DFT results

Within RPBE, the Mo adatom on Mo/Si-terminated C11b MoSi2(103) (ideal cut) (remark: the same calculation in r2SCAN missed its lab check on pure metals' adatoms; its lowest form is Mo on Si's site plus Si adatom; a lower path may exist; this ideal face wouldn't be stable in equilibrium; may not be converged with the cell's size) is found to have an effective diffusion barrier across [010], formation energy plus migration barrier, stoichiometric crystal at 300 °C of 3.43 eV.